Calculated properties

crystal  system  method  remark  ΔE_el(separated reactants → product complex) [kJ mol⁻¹]
cleavage of the Si–O bond in Si(CH₃)(OH)₂-OSi(OH)₃, a molecular model of low-k organosilicate glass, by aqueous H₃PO₄ + H₃O⁺  3 further explicit waters, etchant at 1 mol/L, its parts already together, associative path  ωB97M-V/SMD//B3LYP-D4  this method missed its lab check  -55.9
the aqueous cleavage of the Si-B bond of SiF3-BH3⁻ (a cluster model of boron-doped silicon) by water  3 further explicit waters, in pure water, associative path  ωB97M-V/SMD//B3LYP-D4  this method missed its lab check  -80.0
Si–H bond oxidation in SiH₂(OH)-H by aqueous peracetic acid (PAA)  3 further explicit waters, etchant at 1 mol/L, multistep oxidation  ωB97M-V/SMD//B3LYP-D4  this method missed its lab check  -488.8
wet-etch step in which aqueous H₂F₃⁻ breaks the Si-N bond of the SiCN cluster model Si(CH₃)(NH₂)₂-NHSiH₃  3 further explicit waters, etchant at 1 mol/L, associative path  ωB97M-V/SMD//B3LYP-D4  this method missed its lab check  -156.1
the aqueous cleavage of the Si-Si bond of SiH(SiH3)(OH)-SiH3 (a cluster model of silicon) by NH2O⁻  3 further explicit waters, etchant at 1 mol/L, associative path  ωB97M-V/SMD//B3LYP-D4  this method missed its lab check  -163.8
Si(OH)₃-SiH(SiH₃)₂ + CH3CO3H reaction (aqueous Si-Si oxidation, cluster model of Si)  3 further explicit waters, etchant at 1 mol/L, multistep oxidation  ωB97M-V/SMD//B3LYP-D4  this method missed its lab check  -583.8
the aqueous cleavage of the Hf-O bond of Hf(OH)3-OHf(OH)3 (a cluster model of HfO2) by HF  no further explicit waters, etchant at 1 mol/L, a path on which the metal first binds the new group  ωB97M-V/SMD//B3LYP-D4  this method missed its lab check; includes the metal's uptake of water; the metal may hold too few waters; forms with a further bridge, which can be much lower, were left out  -70.7
the aqueous cleavage of the Si-N bond of SiCl(OH)2-NHSiH3 (a cluster model of nitride with leftover Cl) by H2F3⁻  3 further explicit waters, etchant at 1 mol/L, associative path  ωB97M-V/SMD//B3LYP-D4  this method missed its lab check  -111.5
aqueous-phase scission of the silicon–oxygen bond in Si(OH)₃-OSi(OH)₃ (a molecular model for SiO₂) by HF  6 further explicit waters, etchant at 1 mol/L, associative path  ωB97M-V/SMD//B3LYP-D4  this method missed its lab check  -86.5
the aqueous cleavage of the Ge-Ge bond of Ge(OH)F2-GeH3 (a cluster model of germanium) by F⁻  3 further explicit waters, etchant at 1 mol/L, associative path  ωB97M-V/SMD//B3LYP-D4  this method missed its lab check  -75.5
the aqueous cleavage of the Ge-O bond of Ge(OH)3-OSiH3 (a cluster model of SiGe's oxide) by acid hydrolysis with H3O⁺  6 further explicit waters, etchant at 1 mol/L, associative path  ωB97M-V/SMD//B3LYP-D4  this method missed its lab check; probably too high, as the hydronium must stay beside the bond  -44.7
hydrolytic Si–Si scission of Si(OH)₃-Si(SiH₃)₂GeH₃, a cluster model for SiGe, in water  3 further explicit waters, in pure water, associative path  ωB97M-V/SMD//B3LYP-D4  this method missed its lab check  -131.3